DFT results

At the WC level, YPd5Al2 (space group I4/mmm) shows a mean density of states in a window of roughly ±0.2 eV centred on E_F of 0.269 states/eV per atom. According to r²SCAN+D3(BJ), the (100) surface of Mg3Pt7 (space group C2/m) (20.8 Å film) has a mean density of states in a window of roughly ±0.2 eV centred on E_F of 0.584 states/eV per atom. According to r²SCAN+SOC, the (110) intermetallic Ti2MoAu surface (space group Fm-3m) (11.1 Å slab) has a mean density of states in a window of roughly ±0.2 eV centred on E_F of 0.781 states/eV per atom. At the MS1 level, a (001) film of Ti3In (about 10 Å thick ({10-10} on the underlying hexagonal axes), with Tl for the outermost In) shows a mean density of states in a window of roughly ±0.2 eV centred on E_F of 0.967 states/eV per atom. According to r²SCAN+rVV10, the (010) intermetallic TaNi4Ga surface (space group C2/m) (3.9 Å slab) has a mean density of states in a window of roughly ±0.2 eV centred on E_F of 1.223 states/eV per atom. According to rev-vdW-DF2, the (100) face of gold indium gallium antimonide Au3InGaSb (space group P21/m) (7.7 Å slab) (remark: doubtful) has a mean density of states in a window of roughly ±0.2 eV centred on E_F of 0.353 states/eV per atom. At the PBEsol level, the (100) face of calcium rhodium germanide CaRh2Ge2 (space group I4/mmm) (4.1 Å slab) shows a mean density of states in a window of roughly ±0.2 eV centred on E_F of 0.671 states/eV per atom. According to r²SCAN, the (11-20) face of platinum nickel silicide Pt2NiSi4 (space group R-3m) (3.8 Å slab) has a mean density of states in a window of roughly ±0.2 eV centred on E_F of 0.316 states/eV per atom. At the r²SCAN level, the (100) face of barium manganese nitride BaMnN3 (space group Cmcm) (8.3 Å slab) shows a mean density of states in a window of roughly ±0.2 eV centred on E_F of 0.414 states/eV per atom. According to r²SCAN, the (010) intermetallic Mg2Pd3Zn4 surface (space group C2/m) (5.9 Å slab) has a mean density of states in a window of roughly ±0.2 eV centred on E_F of 0.368 states/eV per atom. According to r²SCAN, the zirconium platinum silicide Zr2PtSi2 (space group P4/mbm) has a mean density of states in a window of roughly ±0.2 eV centred on E_F of 0.434 states/eV per atom. At the HSE06 level, the (100) ordered TiTa0.5Nb0.5N2 surface (space group I4/mmm) (6.5 Å slab) shows a mean density of states in a window of roughly ±0.2 eV centred on E_F of 0.334 states/eV per atom. According to HSE06, the (11-20) intermetallic Mg6Pd2Cu surface (space group P-3m1) (6.9 Å slab) has a mean density of states in a window of roughly ±0.2 eV centred on E_F of 0.433 states/eV per atom. According to r²SCAN, a (100)-oriented film of intermetallic VW (thickness ≈ 8 Å, Zr substituted for the outermost V) has a mean density of states in a window of roughly ±0.2 eV centred on E_F of 1.099 states/eV per atom. At the HSE12 level, the (010) ordered Sr0.5Ca0.5Ga surface (space group Amm2) (8.5 Å slab) shows a mean density of states in a window of roughly ±0.2 eV centred on E_F of 0.385 states/eV per atom. At the WC level, a (010)-oriented film of intermetallic TiNi5 (thickness ≈ 10 Å, Pd substituted for the outermost Ni) shows a mean density of states in a window of roughly ±0.2 eV centred on E_F of 0.784 states/eV per atom. According to PBEsol, BaSi (space group Pnma) has a mean density of states in a window of roughly ±0.2 eV centred on E_F of 0.308 states/eV per atom. At the WC level, Y2Nb2C3 (space group C2/m) shows a mean density of states in a window of roughly ±0.2 eV centred on E_F of 0.511 states/eV per atom. At the PBEsol level, the (100) face of ytterbium ruthenium germanide YbRu2Ge2 (space group I4/mmm) (6.3 Å slab) (remark: doubtful: the average over energy may be far from the value at the Fermi level itself, and can even change the other way) shows a mean density of states in a window of roughly ±0.2 eV centred on E_F of 2.396 states/eV per atom. At the r²SCAN+SOC level, the (101) intermetallic V8Mo surface (space group I4/mmm) (8.5 Å slab) shows a mean density of states in a window of roughly ±0.2 eV centred on E_F of 1.352 states/eV per atom. According to HSE06, the (110) intermetallic W2Cr surface (space group I4/mmm) (10.8 Å slab) has a mean density of states in a window of roughly ±0.2 eV centred on E_F of 0.553 states/eV per atom. At the HSE06 level, the (001) intermetallic TiVSn surface (space group I4/mmm) (21.4 Å slab) shows a mean density of states in a window of roughly ±0.2 eV centred on E_F of 0.389 states/eV per atom. According to r²SCAN, a (110) film of ScPtAgIn (about 12 Å thick) (remark: doubtful) has a mean density of states in a window of roughly ±0.2 eV centred on E_F of 0.464 states/eV per atom. According to r²SCAN-L, intermetallic Rh2ZnSn4 (space group R-3m) has a mean density of states in a window of roughly ±0.2 eV centred on E_F of 0.415 states/eV per atom. According to r²SCAN, the (110) intermetallic Sr3MgIn2 surface (space group P4/mmm) (5.7 Å slab) has a mean density of states in a window of roughly ±0.2 eV centred on E_F of 0.933 states/eV per atom. According to r²SCAN+SOC, the hafnium zinc silicide Hf2ZnSi (space group P21/m) has a mean density of states in a window of roughly ±0.2 eV centred on E_F of 0.498 states/eV per atom. According to PBEsol, the (311) bcc Ta surface (5.4 Å slab) has a mean density of states in a window of roughly ±0.2 eV centred on E_F of 1.452 states/eV per atom. At the LDA level, the (110) face of calcium phosphide CaP3 (space group C2/m) (10.6 Å slab) shows a mean density of states in a window of roughly ±0.2 eV centred on E_F of 0.430 states/eV per atom. At the r²SCAN level, a (0001)-oriented film of intermetallic Ag3Cu (roughly 9 angstroms thick) shows a mean density of states in a window of roughly ±0.2 eV centred on E_F of 0.202 states/eV per atom. According to r²SCAN+SOC, BaAgSi (space group Immm) has a mean density of states in a window of roughly ±0.2 eV centred on E_F of 0.605 states/eV per atom. At the r²SCAN level, the (111) face of scandium indium oxide Sc6In2O (space group Fm-3m) (5.1 Å slab) shows a mean density of states in a window of roughly ±0.2 eV centred on E_F of 1.250 states/eV per atom. At the HSE06 level, the (110) face of calcium yttrium sulfide CaYS2 (space group P4/mmm) (8.3 Å slab) shows a mean density of states in a window of roughly ±0.2 eV centred on E_F of 0.204 states/eV per atom.